Calculated properties

unimolecular decomposition of C2F5CH2OH(g) to CF3CF2CH2O(g) and H(g), parent molecule: 2,2,3,3,3-pentafluoro-1-propanol
functional: ωB97M-V//ωB97X-D3(BJ)
remark: not checked against measurements
BDE at 0 K: 4.47 eV

gas-phase dissociation Si(CH2SiMe3)Cl3 → Si(CH2SiMe3)Cl2 + Cl
functional: ωB97M-V//ωB97X-D3(BJ)
remark: not checked against measurements
BDE at 0 K: 4.86 eV

the gas-phase dissociation SiCl2(PH3) → SiCl(PH3) + Cl
functional: CCSD(T)//ωB97X-D3(BJ)
remark: not checked against measurements
BDE at 0 K: 4.11 eV

gas-phase dissociation Nb(NtBu)Br → Nb(NtBu) + Br
functional: B2GP-PLYP-D3(BJ)//ωB97X-D3(BJ)
remark: not checked against measurements
BDE at 0 K: 4.23 eV

gas-phase dissociation Si(NEt2)2 → Si(NEt2) + NEt2
functional: B2GP-PLYP-D3(BJ)//ωB97X-D3(BJ)
remark: not checked against measurements
BDE at 0 K: 3.47 eV

Ru(PF3)2 → Ru(PF3) + PF3 (gas phase)
functional: PBE0-D3(BJ)//ωB97X-D3(BJ)
remark: not checked against measurements; a ground state's spin is unsure
BDE at 0 K: 1.73 eV

the gas-phase dissociation CH2FCH2F → CH2FCHF + H, parent molecule: 1,2-difluoroethane
functional: ωB97M-V//ωB97X-D3(BJ)
remark: not checked against measurements
BDE at 0 K: 4.18 eV

the gas-phase dissociation Zr(OH)4 → Zr(OH)3 + OH
functional: CCSD(T)//ωB97X-D3(BJ)
remark: not checked against measurements
BDE at 0 K: 5.42 eV